unsupported w-ZnO(0001) film (P6_3mc, 7 cation layers), 2×2 supercell, 2 OH⁻ added on the face P points toward and 2 H⁺ on the opposite face, 1 substitutional Ca_Zn per 36 Å² in the outermost cation layer of that opposite face / LDA on r2SCAN+rVV10 geometries (remark: the same calculation in r2SCAN+rVV10 missed its lab check) / segregation energy of Ca from the film's middle, negative if favorable: -0.163 eV per Ca
a free-standing (001) film of 6 cation layers cut from monoclinic (P21/c) HfO2, 2×1 cell, bare, doped with 1 Ca for Hf and 1 O vacancy per 53 Å² cell, dopants in the outermost cation layer / LDA on r2SCAN+rVV10 geometries (remark: the same calculation in r2SCAN+rVV10 missed its lab check) / segregation energy of Ca from the film's middle, negative if favorable: -2.892 eV per Ca